First-principles data

r2SCAN meta-GGA gives Sc2Pd2Au in P4/mbm an interband ε2 at 0.5 eV of 83, an interband ε2 at 0.75 eV of 35, an interband ε2 at 1 eV of 26, an interband ε2 at 1.25 eV of 22, an interband ε2 at 1.5 eV of 17 and an interband ε2 at 2 eV of 12. r2SCAN meta-GGA gives Ba2Pd2Ge in Fdd2 an interband ε2 at 3 eV of 9.0 and an interband ε2 at 5 eV of 6.1. r2SCAN meta-GGA predicts that Ba3Cu2 in P-3m1 has an interband ε2 at 0.5 eV of 48, an interband ε2 at 0.75 eV of 33, an interband ε2 at 1 eV of 24, an interband ε2 at 1.25 eV of 17, an interband ε2 at 1.5 eV of 11 and an interband ε2 at 2 eV of 5.1. r2SCAN meta-GGA predicts that La2IrPd in Amm2 has an interband ε2 at 3 eV of 16 and an interband ε2 at 5 eV of 7.7.